Calculated properties

With r2SCAN+D3(BJ), we obtain for a neutral Te-on-Ti antisite (9-fold site) in Te2 Ti3 (space group I4/mmm, no. 139) (in the titanium-rich limit, using a cell of 45 atoms) a formation energy E$_{f}$ of 2.11 eV. Calculations on a neutral Hg-on-Te antisite in Cd2 Hg1 Se1 Te2 (space group C2, no. 5) (24-atom supercell, referenced to the pure elements) with PBEsol yield a formation energy E$_{f}$ of 1.35 eV. Calculations on the neutral Pt vacancy (site 1 of 5) in Pt5 Se8 Te2 (space group P3m1, no. 156) (45-atom supercell, referenced to the pure elements) with rVV10 yield a formation energy E$_{f}$ of 2.37 eV. With SG4, we obtain for the neutral Pd vacancy (site 3 of 3) in Au1 Pd5 (space group C2/m, no. 12) (in the gold-rich limit, using a cell of 36 atoms) (remark: doubtful: it includes the strain energy of another functional's geometry) a formation energy E$_{f}$ of 1.55 eV. Calculations on the neutral C vacancy (next to 6 Hf) in C5 Hf2 Nb2 V1 (space group R$\bar{3}$m, no. 166) (40-atom supercell, referenced to the pure elements) with mBEEF (remark: doubtful: it includes the strain energy of another functional's geometry) yield a formation energy E$_{f}$ of 1.85 eV. Calculations on a neutral O interstitial in BaPtN (space group P42/mmc) (24-atom cell, from the pure elements) with r²SCAN (remark: doubtful) yield a formation energy E$_{f}$ of -1.64 eV. With rMS-RPBEl, we obtain for a neutral H interstitial in Pt3Sn2 (space group Cmcm) (30-atom cell, Pt-rich) (remark: doubtful: it includes the strain energy of another functional's geometry) a formation energy E$_{f}$ of 0.79 eV. With HSE06, we obtain for the neutral O interstitial in Cu1 I3 (space group P$\bar{1}$, no. 2) (in the copper-rich limit, using a cell of 32 atoms) (remark: doubtful: it includes the strain energy of another functional's geometry) a formation energy E$_{f}$ of 0.55 eV. With PBEsol, we obtain for the neutral Sc vacancy in Ir1 Sc3 Te2 Y3 (space group P31m, no. 157) (27-atom supercell, referenced to the pure elements) a formation energy E$_{f}$ of 1.68 eV. Calculations on the neutral Lu vacancy in Lu1 O2 Rb1 (space group P6$_{3}$/mmc, no. 194) (32-atom supercell, referenced to the pure elements) with LDA (remark: doubtful: it includes the strain energy of another functional's geometry) yield a formation energy E$_{f}$ of 13.07 eV. With r²SCAN, we obtain for a neutral Al self-interstitial in Al2 Sc1 Zr9 (space group P4/mmm, no. 123) (24-atom supercell, referenced to the pure elements) a formation energy E$_{f}$ of 1.78 eV. With MACE-MPA-0 (machine-learned potential), we obtain for a neutral Te self-interstitial in As3 Sc8 Se1 Te3 (space group R$\bar{3}$m, no. 166) (30-atom supercell, referenced to the pure elements) a formation energy E$_{f}$ of -3.13 eV. Calculations on the neutral Al vacancy in Al1 In4 Sb5 (space group I$\bar{4}$, no. 82) (40-atom supercell, referenced to the pure elements) with PBEsol (remark: doubtful) yield a formation energy E$_{f}$ of 1.98 eV. With PET-OMat-S (machine-learned potential), we obtain for a neutral Sn-on-S antisite in Pd3 S2 Sn2 (space group I2$_{1}$3, no. 199) (28-atom supercell, referenced to the pure elements) a formation energy E$_{f}$ of 0.67 eV. Calculations on a neutral O vacancy in Zr3GaO (space group Cmcm) (30-atom cell, from the pure elements) with MS-PBEl (remark: doubtful: it includes the strain energy of another functional's geometry) yield a formation energy E$_{f}$ of 5.56 eV. With r2SCAN+SOC, we obtain for a neutral C-on-Si antisite (site 1 of 2) in C5 Nb1 Si2 Ti2 (space group P3m1, no. 156) (30-atom supercell, referenced to the pure elements) a formation energy E$_{f}$ of 4.53 eV. Calculations on a neutral Sb-on-Au antisite in Ni3AuSb8 (space group R-3) (48-atom cell, from the pure elements) with BEEF-vdW (remark: doubtful: it includes the strain energy of another functional's geometry) yield a formation energy E$_{f}$ of 0.87 eV. Calculations on a neutral Ga vacancy in CoGa4Al (space group I4/mcm) (24-atom cell, from the pure elements) with r2SCAN+rVV10 yield a formation energy E$_{f}$ of 0.72 eV. Calculations on a neutral H interstitial in Sn4Ge2S3Te3 (space group Pm) (24-atom cell, from the pure elements) with LDA (remark: doubtful: it includes the strain energy of another functional's geometry) yield a formation energy E$_{f}$ of 0.82 eV. With vdW-DF-C09, we obtain for a neutral Ga-on-Na antisite (site 1 of 2) in Ga1 I4 Na3 (space group I4/mmm, no. 139) (32-atom supercell, referenced to the pure elements) (remark: doubtful: it includes the strain energy of another functional's geometry) a formation energy E$_{f}$ of 1.93 eV. With r2SCAN+SOC, we obtain for a neutral Cu-on-Au antisite (next to 2 Cu and 6 Sn) in Au2 Cu1 Sn3 (space group P312, no. 149) (36-atom supercell, referenced to the pure elements) (remark: doubtful: it includes the strain energy of another functional's geometry) a formation energy E$_{f}$ of 0.37 eV. With HSE06, we obtain for a neutral O vacancy (site 2 of 5) in Tl2Se2O5 (space group P1) (27-atom cell, from the pure elements) a formation energy E$_{f}$ of 1.86 eV. Calculations on the neutral Sc vacancy (next to 4 Cu and 8 Sc) in Cu2 Sc5 (space group C2/c, no. 15) (in the scandium-rich limit, using a cell of 28 atoms) with r²SCAN yield a formation energy E$_{f}$ of 1.68 eV. With PBEsol, we obtain for the neutral H interstitial in Al5 As6 Ga1 (space group Pmm2, no. 25) (24-atom supercell, referenced to the pure elements) a formation energy E$_{f}$ of 1.56 eV. Calculations on a neutral Ti self-interstitial in Ca1 Mg2 O7 Ti2 (space group Imm2, no. 44) (24-atom supercell, referenced to the pure elements) with r²SCAN yield a formation energy E$_{f}$ of 1.13 eV. Calculations on a neutral Cu-on-Al antisite (site 1 of 5) in Al5 Cu1 Ti1 (space group R3m, no. 160) (28-atom supercell, referenced to the pure elements) with MS0 (remark: doubtful: it includes the strain energy of another functional's geometry) yield a formation energy E$_{f}$ of -0.16 eV. With HSE06, we obtain for a neutral Y self-interstitial in Au4 Pd3 Y1 (space group C2/m, no. 12) (32-atom supercell, referenced to the pure elements) (remark: doubtful: it includes the strain energy of another functional's geometry) a formation energy E$_{f}$ of -1.28 eV. Calculations on the neutral Ca vacancy in Ca1 Ir1 Ru1 Si2 (space group I$\bar{4}$m2, no. 119) (25-atom supercell, referenced to the pure elements) with LDA (remark: doubtful: it includes the strain energy of another functional's geometry) yield a formation energy E$_{f}$ of 4.10 eV. With r²SCAN, we obtain for the neutral B vacancy in B2 C2 Y1 (space group P4/mbm, no. 127) (40-atom supercell, referenced to the pure elements) a formation energy E$_{f}$ of 2.63 eV. With r²SCAN, we obtain for the neutral Mg vacancy (next to 3 S and 1 Se) in Cd2 Mg2 S3 Se1 (space group R3m, no. 160) (32-atom supercell, referenced to the pure elements) a formation energy E$_{f}$ of 5.89 eV. Calculations on a neutral O vacancy (next to 1 Cd, 1 Ga and 2 In) in CdInGaO4 (space group Cm) (28-atom cell, from the pure elements) with HSE06 (remark: doubtful: it includes the strain energy of another functional's geometry) yield a formation energy E$_{f}$ of 3.09 eV. Calculations on a neutral Se vacancy (site 2 of 2) in La4Cu4O4SSe3 (space group P4mm) (32-atom cell, from the pure elements) with r2SCAN+D3(BJ) yield a formation energy E$_{f}$ of 3.15 eV.